1. Si(100)-(2×1), with one OH and one H on each dimer, and every OH on the same side of the row, reaction O-H* + BCl3 → O-BCl2* + HCl (first ligand exchange), 1.18 nm² cell: r2SCAN+rVV10 (remark: not checked against measurements) energy change on reactant adsorption (adsorbed minus separated) -1.05 eV, reaction energy from separated reactants to separated products -0.69 eV, energy change on going from infinitely separated reactants to surface-bound products, before any desorb -0.92 eV, E_des of the gas-phase product 0.24 eV
2. SiO₂(101) surface (α-cristobalite) bearing 4.9 OH/nm² as single silanols, reaction O-SiMe3* + AlMe2(OiPr) → O-AlMe(OiPr)* + SiMe4 (inhibitor's displacement; following O-H* + SiMe3(NMe2) → O-SiMe3* + HNMe2; the grafted Si is bonded to one O of the surface), 1.63 nm² cell: ωB97M-V//r2SCAN+rVV10 (remark: not checked against measurements) energy of adsorption before reaction, with negative values for bound states -1.55 eV, reaction energy from separated reactants to separated products -1.22 eV, reaction energy at the most stable site found, from separated reactants to separated products -1.52 eV, reaction energy excluding product desorption (separated reactants to adsorbed products) -1.74 eV, desorption energy of the gas-phase product 0.51 eV